Computed values

compound & symmetry & method & result \\
\hline
S2Sn3Te & Immm, orthorhombic & r2SCAN+rVV10 & average net Bader charge per Sn atom 0.92 e; average net Bader charge per Te atom -0.69 e; average net Bader charge per S atom -1.03 e \\
TlHgIBr2 & P21/m & r2SCAN+rVV10 & average net Bader charge per Tl atom 0.68 e; average net Bader charge per Hg atom 0.63 e; average net Bader charge per I atom -0.30 e; average net Bader charge per Br atom -0.50 e \\
Ca2Sb4ScZr & P2/m, monoclinic & r2SCAN+rVV10 & average net Bader charge per Ca atom 1.40 e; average net Bader charge per Sc atom 1.58 e; average net Bader charge per Zr atom 1.62 e; average net Bader charge per Sb atom -1.50 e \\
Ga2Pt3Yb & P6/mmm, hexagonal & DFT-r2SCAN & average net Bader charge per Yb atom 1.54 e; average net Bader charge per Pt atom -0.91 e; average net Bader charge per Ga atom 0.59 e \\
LaSe4Sr2Y & P2/m, monoclinic & r2SCAN+rVV10 & average net Bader charge per Sr atom 1.42 e; average net Bader charge per La atom 1.60 e; average net Bader charge per Y atom 1.79 e; average net Bader charge per Se atom -1.55 e \\
Ni3Rh2 & R-3m, rhombohedral & DFT-r2SCAN & average net Bader charge per Ni atom 0.13 e; average net Bader charge per Rh atom -0.19 e \\
CuKPaSe3 & Cmcm, orthorhombic & r2SCAN+rVV10 & average net Bader charge per K atom 0.82 e; average net Bader charge per Cu atom 0.31 e; average net Bader charge per Pa atom 2.07 e; average net Bader charge per Se atom -1.07 e \\
Ge5Pt3Sr2 & Ibam, orthorhombic & DFT-r2SCAN & average net Bader charge per Sr atom 1.40 e; average net Bader charge per Pt atom -1.09 e; average net Bader charge per Ge atom 0.09 e \\
Mg3O4V & Cmmm, orthorhombic & r2SCAN+U & average net Bader charge per Mg atom 1.75 e; average net Bader charge per V atom 1.45 e; average net Bader charge per O atom -1.67 e \\
ScFe6Sn6 & P6/mmm & DFT-r2SCAN & average net Bader charge per Sc atom 1.45 e; average net Bader charge per Fe atom 0.01 e; average net Bader charge per Sn atom -0.25 e \\
AgGa5Zn4 & C2/m, monoclinic & DFT-r2SCAN & average net Bader charge per Ag atom -0.30 e; average net Bader charge per Zn atom 0.07 e; average net Bader charge per Ga atom 0.00 e \\
Fe3Ni4 & Immm & DFT-r2SCAN & average net Bader charge per Fe atom 0.36 e; average net Bader charge per Ni atom -0.27 e \\
B3CaHO6 & Pna21, orthorhombic & DFT-r2SCAN & average net Bader charge per Ca atom 1.67 e; average net Bader charge per H atom 0.61 e; average net Bader charge per B atom 2.44 e; average net Bader charge per O atom -1.60 e \\
AuSi & C2/m, monoclinic & DFT-r2SCAN & average net Bader charge per Au atom -0.61 e; average net Bader charge per Si atom 0.61 e \\
S3Sc6Se & P21/m, monoclinic & DFT-r2SCAN & average net Bader charge per Sc atom 1.21 e; average net Bader charge per Se atom -1.77 e; average net Bader charge per S atom -1.84 e \\
C18H14ClN3 & P-1, triclinic & r2SCAN+rVV10 & average net Bader charge per C atom 0.16 e; average net Bader charge per H atom 0.09 e; average net Bader charge per N atom -1.33 e; average net Bader charge per Cl atom -0.30 e \\